Simulation summary

CuRb4Si2O7 (P-1)
functional: DFT (r2SCAN)
shear modulus: 17 GPa
Young's modulus: 44 GPa

AlTa2TiC2 (P6_3/mmc)
functional: DFT (r2SCAN)
shear modulus: 152 GPa
Young's modulus: 369 GPa

LiRbSe (P4/nmm)
functional: DFT (r2SCAN)
shear modulus: 14 GPa
Young's modulus: 35 GPa

HfTe (P-6m2)
functional: DFT (r2SCAN)
shear modulus: 61 GPa
Young's modulus: 154 GPa

BaSnS2 (P21/c)
functional: DFT (r2SCAN)
shear modulus: 15 GPa
Young's modulus: 39 GPa

SrMnO3 (Pm-3m)
functional: DFT (r2SCAN)
shear modulus: 127 GPa
Young's modulus: 313 GPa

In3Gd (Pm-3m)
functional: DFT (r2SCAN)
shear modulus: 31 GPa
Young's modulus: 80 GPa

WAlB (Cmcm)
functional: DFT (r2SCAN)
shear modulus: 160 GPa
Young's modulus: 395 GPa

Sn3LiSe4 (I4/mmm)
functional: r²SCAN+rVV10
shear modulus: 25 GPa
Young's modulus: 65 GPa

PbGa4Sb2Te (I-42m)
functional: r²SCAN+rVV10
shear modulus: 28 GPa
Young's modulus: 70 GPa

AlZnSbTe (Pmm2)
functional: r²SCAN+rVV10
shear modulus: 28 GPa
Young's modulus: 71 GPa

RuIr2Te6 (C2/m)
functional: DFT (r2SCAN)
shear modulus: 58 GPa
Young's modulus: 146 GPa

TaSc3N4 (Cmmm)
functional: DFT (r2SCAN)
shear modulus: 187 GPa
Young's modulus: 449 GPa

ordered Zr0.5Ti0.5N (R-3m)
functional: DFT (r2SCAN)
shear modulus: 168 GPa
Young's modulus: 418 GPa

Sr2InGe3 (P3m1)
functional: DFT (r2SCAN)
shear modulus: 26 GPa
Young's modulus: 65 GPa

Ba5B3O9Cl (C222_1)
functional: DFT (r2SCAN)
shear modulus: 24 GPa
Young's modulus: 64 GPa

SrSiTeO6 (P312)
functional: DFT (r2SCAN)
shear modulus: 63 GPa
Young's modulus: 162 GPa

Ir5VSc2B2 (P4/mbm)
functional: DFT (r2SCAN)
shear modulus: 121 GPa
Young's modulus: 313 GPa

Cr7C3 (Pnma)
functional: DFT-PBEsol
shear modulus: 123 GPa
Young's modulus: 328 GPa
measured: Cr7C3 (phase not stated): Young's modulus 372 GPa

Bi3RuTa12O36 (P1)
functional: DFT (r2SCAN)
shear modulus: 74 GPa
Young's modulus: 179 GPa

LiYNi2Ge2 (P-3m1)
functional: DFT (r2SCAN)
shear modulus: 54 GPa
Young's modulus: 139 GPa

Sr7Cu16TiO24 (Cm)
functional: DFT (r2SCAN)
shear modulus: 43 GPa
Young's modulus: 114 GPa

Ni3Sc2Si4 (Cmce)
functional: DFT (r2SCAN)
shear modulus: 79 GPa
Young's modulus: 203 GPa

ScNH3Cl3 (P-1)
functional: DFT (r2SCAN)
shear modulus: 5 GPa
Young's modulus: 14 GPa

Fe7Si4O16 (P-1)
functional: r²SCAN+U
shear modulus: 56 GPa
Young's modulus: 146 GPa

NiCo7Si16 (Fm-3m)
functional: DFT-PBEsol
shear modulus: 78 GPa
Young's modulus: 205 GPa

AlCo3Sc2 (R-3m)
functional: r²SCAN+rVV10
shear modulus: 54 GPa
Young's modulus: 141 GPa

ZrNi2Te3 (P2_1/m)
functional: r²SCAN+rVV10
shear modulus: 16 GPa
Young's modulus: 42 GPa

NbAl16Bi7Se32 (I4)
functional: DFT (r2SCAN)
shear modulus: 19 GPa
Young's modulus: 45 GPa

Ir2Zn5 (C2/c)
functional: DFT (r2SCAN)
shear modulus: 48 GPa
Young's modulus: 129 GPa

Zn3TeS2 (Cc)
functional: DFT (r2SCAN)
shear modulus: 32 GPa
Young's modulus: 82 GPa

TlLaC2O6 (C2/c)
functional: r²SCAN+rVV10
shear modulus: 19 GPa
Young's modulus: 50 GPa